Computed values

DFT (r2SCAN) run on tetragonal Sc₂MgCu₂ [#127] finished: bulk modulus = 79 GPa